Simulation summary

C3H6Cl6Si3 (P-1) (at 1 gigapascals) was studied in r²SCAN+D3(BJ), where its hole effective mass mh* harmonically averaged over directions equals 2.708 m0. GaScH4F2 (I4/mmm) was studied in r2SCAN (remark: doubtful), where its hole effective mass mh* harmonically averaged over directions equals 0.531 m0. Al2CaS4 (I422) (ε_[100] = +1.6%, uniaxial) was studied in HSE06 (remark: doubtful), where its hole effective mass mh* harmonically averaged over directions equals 1.062 m0. Within rVV10, C2N2O6Se2 (C2/c) (at the lattice parameters of C2N2O6S2) (remark: doubtful) is found to have a hole effective mass mh* harmonically averaged over directions of 3.347 m0. Within PBEsol, Sn2CaBaO6 (P4/mmm) (remark: doubtful) is found to have a hole effective mass mh* harmonically averaged over directions of 0.985 m0. AlAsSiS (P3m1) (under biaxial strain of -1% in the (0001) plane) was studied in rMGGAC, where its hole effective mass mh* harmonically averaged over directions equals 0.650 m0 and its median energy of optical transitions equals 5.738 eV. Within r2SCAN, In2ScYN4 (R3m) is found to have a hole effective mass mh* harmonically averaged over directions of 0.440 m0. Within PBEsol+D3, C6H6BrN (P21/m) (at 1.5 GPa) (remark: doubtful) is found to have a hole effective mass mh* harmonically averaged over directions of 3.687 m0.